When Ca2AgAs in No. 225 is calculated with HSE03 (remark: doubtful: the k-points may have missed a band edge, or a crossing of bands), the calculated band gap is 0.30 eV.
We ran HISS on MgZnS2 in Pna21 and found that its calculated band gap is 4.58 eV.